Computed values

Formula; Space group; System; Functional; Remark; Result
Cu2O(100) with a bridging OH density of 5.6 nm⁻², as a model of the native oxide on Cu; -; reaction O-H* + Ru(chd)(CO)3 → O-Ru(CO)3(chd·H)* (Ru(chd)(CO)3 = tricarbonyl(1,3-cyclohexadiene)ruthenium), 1.43 nm² slab cell, gas phase at 10 Pa; transition-state theory on r2SCAN+rVV10; "this method missed its lab check on sticking probabilities; a lower path may exist; the product can fall back, so it assumes a further step that takes 1 s; with estimated vibrations"; "base-10 logarithm of the per-site net rate in s⁻¹ at 150 °C, assuming no competing reactions -11.2; base-10 logarithm of the per-site net rate in s⁻¹ at 250 °C, assuming no competing reactions -11.9; base-10 logarithm of the per-site net rate in s⁻¹ at 350 °C, assuming no competing reactions -12.3; base-10 logarithm of the per-site net rate in s⁻¹ at 450 °C, assuming no competing reactions -12.6"
Al/Ta co-doped tetragonal Hf0.5Zr0.5O2 (P42/nmc) with 3.12% Al and 3.12% Ta on the cation sites; -; stress-free, Hf15Zr15AlTaO64 SQS supercell, one configuration; r2SCAN+rVV10; "not checked against measurements; the cell is held, and may deform if free"; mean electronic dielectric constant 4.90
ferroelectric orthorhombic HfO2; -; palladium at an interstitial site; G0W0@r2SCAN + r2SCAN relaxation energies; "a lower state may be missing; less sure for a partly filled d or f shell; the host's gap may be too narrow; not converged with the cell's size; not checked against measurements"; "charge-state transition level (+2/+1) referenced to the VBM 2.46 eV; charge-state transition level (+1/0) referenced to the VBM 2.88 eV; charge-state transition level (0/−2) referenced to the VBM 4.93 eV"
TiTaN2; No. 141; interstitial aluminum diffusion, alloy with an ordered atomic arrangement; r²SCAN; -; "Q_Bader(Al), lowest-energy state 2.44 e; magnetic moment of the aluminum atom in the minimum-energy configuration 0.0 μ_B; ΔV_rel (ground state) 20.0 Å³; closest Al-N contact in the lowest-energy structure 1.79 angstrom; closest Al-Ti contact in the lowest-energy structure 2.32 angstrom"
the gas-phase dissociative ionization e⁻ + EtPO3H2 → CH3CHP(O)(OH)2⁺ (rearranged) + H + 2 e⁻; -; parent molecule: ethylphosphonic acid; CCSD(T)//ωB97X-D3(BJ); not checked against measurements; thermodynamic threshold energy at 0 K 10.57 eV
4H-SiC(0001), with one H on each top Si atom, after adsorbing 12.2 H per nm²; -; simulation cell with a 0.98 nm² cross-section parallel to the surface; HSE06//r2SCAN+rVV10; "a rebuilt layer, which a real surface needn't reach; on the hexagonally stacked one of this polytype's two terraces; r2SCAN+rVV10 missed its lab check on level shifts"; modification-induced vacuum level shift, measured against the potential deep inside the slab -0.31 eV
breakdown of CHNH already adsorbed on molybdenum (321) into CH* and NH*; -; -; r2SCAN+rVV10//rev-vdW-DF2; not checked against measurements; ΔE of reaction with adsorbates at infinite separation -1.06 eV
adsorbed layer of O atoms on Ni(111); -; 0.85 nm² of surface per periodic cell; harmonic free energies on optB88-vdW//rev-vdW-DF2; "not checked against measurements; rough, and ignores reactions; a lower bound, as no denser layer was counted"; "equilibrium coverage at 200 °C and 10 Pa O2 11.8 per nm²; equilibrium coverage at 300 °C and 10 Pa O2 11.8 per nm²"
alpha-Al2O3; No. 167; beryllium incorporated on the aluminum sublattice; r²SCAN; this charge state isn't settled; "nearest-neighbour distance dNN of Be (neighbour: O), charge +3 1.56 angstrom; off-centre displacement of the Be atom at charge +3 0.77 angstrom; nearest-neighbour distance dNN of Be (neighbour: O), charge 0 1.59 angstrom; off-centre displacement of the Be atom at charge 0 0.66 angstrom"
the second transition state in the aqueous cleavage of the Si-C bond of Si(OH)3-CH2SiH3 (a cluster model of SiC or SiCO) by HF; -; "no further explicit waters, etchant at 1 mol/L, associative path; at this point: Si-C breaks and H transfer"; B3LYP-D4/C-PCM; -; "interatomic distance r(Si-C) for the bond to the departing group 2.173 angstrom; magnitude of the unstable-mode frequency 1473 cm-1"
Li/Ti co-substituted wurtzite GaN with cation-site fractions of 4.17% Li and 8.33% Ti; -; stress-free, Ga42Ti4Li2N48 SQS supercell, one configuration, monodomain; r²SCAN; the same calculation in r2SCAN+rVV10 missed its lab check; "piezoelectric charge coefficient (d33) 3.0 pm/V; piezoelectric charge coefficient (d31) -1.4 pm/V; piezoelectric charge coefficient (d15) -2.7 pm/V; clamped-film piezoelectric coefficient d33,f along c 2.17 pm/V"
N on O's site in amorphous In-Zn oxide (In:Zn = 1:1); -; at an O site originally bonded to Zn at 1.97 Å, Zn at 1.98 Å, Zn at 2.02 Å, In at 2.21 Å; HSE06; "a learned potential made the glass; not checked against measurements, and a related check on crystals missed; one site in one model"; charge-state transition level (+1/−1) referenced to the VBM 1.30 eV
YNi4Si; No. 65; geometry optimized at the r²SCAN level, axis convention c < a < b; PBEsol + Boltzmann transport with a constant mean free path; the same calculation in r2SCAN missed its lab check; "ordinary low-field Hall coefficient RH for B ∥ a at 295 K (negative for electrons) 0.554 ×10⁻¹⁰ m³/C; initial slope dρ_H/dB of the ordinary Hall resistivity for B ∥ b at 295 K (negative if electron-like) 0.569 ×10⁻¹⁰ m³/C; low-field ordinary RH (295 K, H ∥ c) -0.392 ×10⁻¹⁰ m³/C; ordinary Hall effect (OHE) coefficient averaged over orientations at 295 K (weak field, negative for electrons) 0.244 ×10⁻¹⁰ m³/C"
Be(OH)⁺ + OH + 2e⁻ channel in electron ionization of gas-phase Be(OH)2; -; -; ωB97M-V//ωB97X-D3(BJ); not checked against measurements; thermodynamic threshold energy at 0 K 14.03 eV
RuAl; No. 221; iron on an aluminum site at an antiphase domain boundary lying on (112), 1/2[11-1] shift, after a sideways translation away from the ideal geometry; r²SCAN; -; "Bader charge of Fe at the site nearest the fault plane 0.15 e; nearest-neighbour distance of Fe at the site closest to the fault plane 2.517 angstrom; net atomic charge of Fe from Bader analysis, far from the fault 0.54 e; shortest bond length of Fe in the bulk-like region away from the fault 2.559 angstrom; defect relaxation volume away from the fault, in the bulk-like region -1.0 Å³"
amorphous In2O3; -; "O atom (bonded to 3 In; 3.68 Å from the defect) at an O vacancy (charge 0; the missing O was bonded to 3 In; nearest metals In at 1.7 Å, In at 2.1 Å, In at 2.3 Å, In at 3.3 Å and In at 4.0 Å)"; HSE06 on r2SCAN geometries; "such values missed their lab check; a learned potential made the glass; the structure isn't a minimum in HSE06; it may ionize in a larger cell"; ¹⁷O quadrupolar coupling constant C_Q 5.17 MHz